We ran PBEsol on hexagonal GaInPd<sub>2</sub> (P6<sub>3</sub>/mmc) and found that its near-Fermi-level density of states (DOS, window half-width ≈ 0.2 eV) is 0.280 states/eV per atom, its G<sub>VRH</sub> is 46.78 GPa, its Young's modulus (Voigt–Reuss–Hill average) is 125.8 GPa, its stiffness matrix element C11 is 205.2 GPa, its stiffness matrix element C12 is 110.8 GPa and its stiffness matrix element C13 is 112.2 GPa.

When orthorhombic Fe<sub>5</sub>Ni<sub>7</sub>Pt<sub>4</sub> (Pmmm) is calculated with LDA, the near-Fermi-level density of states (DOS, window half-width ≈ 0.4 eV) is 1.050 states/eV per atom, the spin polarisation of the electronic states near the Fermi level is -39.16 % and the highest spin moment of any atom is 2.865 Bohr magnetons.

When ZnSiP2 (C2) is calculated with MACE-MPA-0 (machine-learned potential), the G<sub>VRH</sub> is 39.70 GPa, the Young's modulus (Voigt–Reuss–Hill average) is 103.5 GPa, the stiffness matrix element C11 is 138.6 GPa, the stiffness matrix element C12 is 49.92 GPa, the stiffness matrix element C13 is 71.23 GPa and the stiffness matrix element C33 is 130.0 GPa.

We ran r²SCAN+D3(BJ)+SOC on a neutral vacant silicon site (site 2 of 5) in trigonal C<sub>3</sub>Ge<sub>4</sub>Si<sub>5</sub> (P3m1) (48-atom host supercell, chemical potentials taken from the elemental phases) (remark: doubtful: it includes the strain energy of another functional's geometry) and found that its formation energy is 3.07 eV.

When a (101)-oriented surface of tetragonal MgTi (P4/nmm) (t<sub>film</sub> = 10.9 Å) is calculated with r²SCAN+rVV10, the γ<sub>surf</sub> is 1.60 J/m2.

We ran PBEsol+D3(BJ) on In substituting for Sn (site 1 of 4) in Sn2SSe3 (P3m1) (1 in 12) (remark: doubtful: it includes the strain energy of another functional's geometry) and found that its substitutional energy is 0.44 eV.

We ran r²SCAN on tetragonal GaScZn<sub>2</sub> (P4/mmm) and found that its unit-cell edge length a is 4.003 Å and its lattice parameter c is 4.102 Å.

We ran SOGGA on a silicon-on-gallium substitution in orthorhombic GaKSb<sub>4</sub> (Pnma) (substituted fraction x = 1/8) (remark: doubtful: it includes the strain energy of another functional's geometry) and found that its substitutional energy is 0.50 eV.

When a (001)-oriented surface of orthorhombic PdTa<sub>2</sub> (Fmmm) (t<sub>film</sub> = 12.8 Å) is calculated with r²SCAN+SOC, the workfunction is 4.92 eV.

When a tungsten-on-molybdenum substitution (site 1 of 2) in α-nickel molybdate (doped with 25% tungsten) is calculated with PBEsol, the net μ<sub>spin</sub> per cell is 8 Bohr magnetons and the highest spin moment of any atom is 1.532 Bohr magnetons.

When monoclinic Cu<sub>4</sub>PdPt<sub>5</sub> (P2/m) is calculated with MS1 (remark: doubtful: it includes the strain energy of another functional's geometry), the formation energy referenced to the R-3m phases of Pt<sub>3</sub>Cu<sub>2</sub> and Pd<sub>3</sub>Cu<sub>2</sub> is -20.97 meV per atom.

When a neutral V-on-Ti antisite in CrTiVSe4 (P1) (35-atom cell) is calculated with PBEsol (remark: doubtful: it relaxed to a cell whose proportions differ from the given one's by over 8%), the near-Fermi-level density of states (DOS, window half-width ≈ 0.4 eV) is 0.635 states/eV per atom, the spin polarisation of the electronic states near the Fermi level is 9.05 %, the net μ<sub>spin</sub> per cell is 16.67 Bohr magnetons and the highest spin moment of any atom is 2.204 Bohr magnetons.

We ran PBEsol on trigonal Al<sub>6</sub>N<sub>5</sub>P (P31m) and found that its computed largest E<sub>g</sub> near the Fermi energy is 3.138 eV and its computed HOMO-LUMO gap is 3.138 eV.

Experimentally, undoped PbO (α, P4/nmm) has a band gap of 1.96 eV (direct). We ran HSE06 on an antimony-on-lead substitution (site 2 of 2) in orthorhombic PbO (lead(II) oxide) (P2<sub>1</sub>2<sub>1</sub>2<sub>1</sub>) (substituted fraction x = 1/16) and found that its computed largest E<sub>g</sub> near the Fermi energy is 2.795 eV and its computed HOMO-LUMO gap is 0.000 eV.

We ran r²SCAN on an indium-on-tin substitution (next to 1 S, 3 Se and 2 Te) in orthorhombic SSe<sub>2</sub>Sn<sub>2</sub>Te (Imm2) (substituted fraction x = 1/12) and found that its unit-cell edge length a is 7.533 Å, its lattice parameter b is 8.120 Å, its lattice parameter c is 11.03 Å, its mean distance between the dopant and its 6 nearest neighbours is 2.819 Å and its ΔV/V (per-atom volumes) is -0.189 %.

When a (110)-oriented surface of pyrite-type magnesium ditelluride (t<sub>film</sub> = 12.4 Å) is calculated with r²SCAN, the average nearest-neighbor distance is 2.809 Å, the slab thickness d between the centres of the outermost atoms is 12.48 Å and the minimum distance between any two atoms is 2.759 Å.

We ran r²SCAN on monoclinic Hf<sub>2</sub>S<sub>5</sub>Se<sub>3</sub>Sn<sub>2</sub> (Pm) (remark: doubtful: it includes the strain energy of another functional's geometry) and found that its ΔE<sub>f</sub> is -1.08 eV per atom.

When cubic AuInPtY (F-43m) is calculated with r²SCAN, the unit-cell edge length a is 6.862 Å.

We ran r²SCAN on the neutral phosphorus self-interstitial in orthorhombic AlIn<sub>7</sub>P<sub>8</sub> (Fmm2) (32-atom supercell) and found that its displacement d<sub>max</sub> of the most displaced host atom is 0.984 Å.

When a two-dimensional (2D) nanosheet of orthorhombic MoS<sub>2</sub>Se<sub>2</sub>W (Pmc2<sub>1</sub>) (layer count 1) is calculated with rev-vdW-DF2, the ionization energy is 5.67 eV.

We ran SOGGA on a (10-11)-oriented surface of rhombohedral Pt<sub>4</sub>Rh (R-3m) (t<sub>film</sub> = 7.1 Å) and found that its near-Fermi-level density of states (DOS, window half-width ≈ 0.2 eV) is 1.749 states/eV per atom.

When a chromium-on-cobalt substitution in rhombohedral CoF<sub>6</sub>Os (R-3) (substituted fraction x = 1/4) is calculated with r²SCAN (remark: doubtful: two programs disagree under PBEsol), the substitutional energy is -2.41 eV.

We ran HSE12 on a (010)-oriented surface of monoclinic NiPtZn<sub>3</sub> (C2/c) (t<sub>film</sub> = 13.6 Å) and found that its workfunction is 3.64 eV.

When monoclinic Al<sub>2</sub>GaInS<sub>2</sub>Se<sub>2</sub> (Cm) is calculated with rev-vdW-DF2 (remark: doubtful), the electron effective mass m* is 0.52 m₀.